First-principles data

* NaLiMnS2 (Cm): mBEEF highest spin moment of any atom 4.356 Bohr magnetons